When the (0 1 0) SrSbO₂Cl surface (No. 11) (12.5 Å film) is calculated with MACE-MPA-0 (machine-learned potential), the surface energy is 0.4 J/m2. When CaCo₂SiGe (No. 107) is calculated with r2SCAN+rVV10, the density of states within about 0.4 eV of the Fermi level is 0.434 states/eV per atom. When the (100) surface of Cd4HgS4Te (Imm2) (8.5 Å film) is calculated with PBEsol, the electron affinity is 4.4 eV. When Bi on the Te site (site 2 of 3) in Ba₂GaTe₄ (No. 11) (1 in 16) is calculated with HSE06 (remark: doubtful: the k-mesh, or the interpolation on it, may be too coarse), the substitution energy is 2.4 eV. We ran N12 on Ir substituting for Sr in tetragonal SrTiO3 (I4/mcm) (1 in 8) (remark: doubtful: it includes the strain energy of another functional's geometry) and found that its substitution energy is 10.7 eV. We ran r2SCAN+D3(BJ)-ATM+SOC on the (001) surface of Mg3WN3 (Cmcm) (4.4 Å film) and found that its electron affinity is 2.7 eV. We ran r2SCAN on Pd substituting for Cu in YbCuSb (P63/mmc) (1 in 8) (remark: doubtful) and found that its substitution energy is -1.0 eV. When Ta₄RhGa (No. 97) is calculated with HSE06, the calculated band gap is 0.0 eV. We ran HSEsol on an atomically thin sheet of HgTeSe₂ (No. 12) (1 layer) and found that its calculated smallest direct gap is 2.235 eV. We ran r2SCAN on the (1 1 0) TiRuRhAl surface (No. 216) (6.4 Å film) and found that its mean distance to the nearest neighbour is 2.551 Å, its distance between the film's outermost nuclei is 4.481 Å and its shortest distance between two atoms is 2.519 Å. We ran HSE06 on BaTiO3 (C2/c) and found that its shortest distance between two atoms is 1.734 Å. We ran r2SCAN on the (0 1 0) Na₅InO₄ surface (No. 59) (3.8 Å film) and found that its surface energy is 0.9 J/m2. We ran r2SCAN on the (001) surface of Hf5TaRu6 (Immm) (13.6 Å film) and found that its mean distance to the nearest neighbour is 2.700 Å, its distance between the film's outermost nuclei is 11.52 Å and its shortest distance between two atoms is 2.546 Å. We ran HSE06+SOC on ScCrS3 (R-3) and found that its calculated widest gap near the Fermi level is 1.722 eV, its calculated gap between filled and empty levels is 1.722 eV, its largest spin moment on one atom is 3.032 μB and its largest orbital moment on one atom, in size is 0.031 μB. We ran PBEsol on a neutral Ca-on-Lu antisite defect in CaLu₂O₄ (No. 227) (28-atom cell, from the pure elements) and found that its formation energy is 3.7 eV. We ran r2SCAN on a neutral In-on-Ga antisite defect in InGaMgO₄ (No. 160) (28-atom cell, from the pure elements) and found that its formation energy is 1.4 eV.